Calculated properties

Pd<sub>3</sub>Zn<sub>2</sub>Al (space group Cmmm)
functional: HSE06 hybrid DFT
theoretical band gap: 0.00 eV

Sn<sub>2</sub>TiS<sub>2</sub>Se<sub>4</sub> (space group P-3m1)
functional: r2SCAN+D3(BJ)
theoretical band gap: 0.30 eV

Sr<sub>4</sub>SbTe<sub>2</sub>Cl (space group I4/mmm)
functional: GLLB-SC
theoretical band gap: 2.71 eV

NaAlHfO<sub>4</sub> (space group I-4)
functional: HSEsol
theoretical band gap: 5.68 eV

SrLa3Zn2 (space group P4/mmm)
functional: HSE06 hybrid DFT
theoretical band gap: 0.00 eV

Li<sub>2</sub>InBS<sub>4</sub> (space group I-4)
functional: HSE06 hybrid DFT
theoretical band gap: 4.14 eV

Hf4Ir4BiSb3 (space group P-43m)
functional: HSE06 hybrid DFT
theoretical band gap: 1.27 eV

Mg6LaTi (space group P4/mmm)
functional: TPSS
remark: not the ground state
theoretical band gap: 0.00 eV

ordered Ba<sub>0.5</sub>Ca<sub>0.5</sub>Si<sub>2</sub> (space group P-3m1)
functional: r2SCAN meta-GGA
theoretical band gap: 0.00 eV

NaBi2TaO6 (space group R3), -1.5% biaxial strain in the (10-10) plane
functional: AM05
theoretical band gap: 2.96 eV

Ti<sub>2</sub>RhPtGa<sub>2</sub> (space group P-6m2), (0001) plane strained biaxially by +2.4%
functional: LAK
theoretical band gap: 0.00 eV

LiAuH<sub>2</sub> (space group R-3m), ε_[0001] = +1.5%, uniaxial
functional: HSE06 hybrid DFT
theoretical band gap: 0.89 eV

Sr<sub>2</sub>MgLi (space group P4mm)
functional: HSE06 hybrid DFT
theoretical band gap: 0.00 eV

ordered Si<sub>1.5</sub>Ge<sub>0.5</sub>C (space group Cm)
functional: HSE06 hybrid DFT
theoretical band gap: 0.00 eV

Cu<sub>2</sub>ZnSnSe<sub>3</sub>Te (space group Cm), (001) plane strained biaxially by -2.4%
functional: GGA-PBEsol
theoretical band gap: 0.00 eV

RaMg2S3 (space group Immm)
functional: HSE06 hybrid DFT
theoretical band gap: 3.16 eV

Ga<sub>2</sub>AlBN<sub>4</sub> (space group P-42m), under +2.25% shear between [100] and [001]
functional: HSE06 hybrid DFT
theoretical band gap: 4.24 eV

TaP2 (space group Immm)
functional: HSEsol
theoretical band gap: 0.00 eV

CuZn<sub>2</sub>AlTe<sub>4</sub> (space group I-42m)
functional: DD-PBE0
theoretical band gap: 1.94 eV

ordered Na<sub>0.5</sub>Rb<sub>0.5</sub>BiSe<sub>2</sub> (space group C2)
functional: r2SCAN meta-GGA
theoretical band gap: 1.52 eV

indium(III) bromide (space group C2/m)
functional: rVV10
theoretical band gap: 1.94 eV

SrAs<sub>2</sub>Se<sub>3</sub>S (space group P1)
functional: DD-RSH-CAM
theoretical band gap: 2.07 eV

Cs<sub>2</sub>GeF<sub>2</sub>Cl<sub>4</sub> (space group I4/mmm), (001) plane strained biaxially by +1%
functional: r2SCAN meta-GGA
theoretical band gap: 3.70 eV

SrCaSnO4 (space group Pmc21)
functional: PBEsol+D3
theoretical band gap: 2.48 eV

Cd2Zn3SSe4 (space group R3m)
functional: vdW-DF2
theoretical band gap: 0.83 eV

Ga<sub>7</sub>P<sub>5</sub>Sb<sub>2</sub> (space group R3m)
functional: HSE06 hybrid DFT
theoretical band gap: 0.53 eV

ordered YSc<sub>0.5</sub>In<sub>0.5</sub>N<sub>2</sub> (space group Cmmm), at 4 GPa
functional: DD-RSH-CAM
theoretical band gap: 2.06 eV

ZrAgIn<sub>2</sub> (space group P4/mmm)
functional: r2SCAN meta-GGA
theoretical band gap: 0.00 eV

Ti3MoN2 (space group Imma), on the lattice of HfTi3N2
functional: r2SCAN meta-GGA
theoretical band gap: 0.00 eV

ordered AlP<sub>0.2</sub>Sb<sub>0.8</sub> (space group I-4), (001) plane strained biaxially by -1.2%
functional: DD-PBE0
theoretical band gap: 1.52 eV

pyrite-type Ir<sub>3</sub>Te<sub>8</sub> (space group R-3)
functional: r2SCAN+rVV10
theoretical band gap: 0.00 eV

Zn2Ga3AlO8 (space group R-3m), +3% biaxial strain in the (0001) plane, other dimensions held
functional: HSE06 hybrid DFT
theoretical band gap: 4.24 eV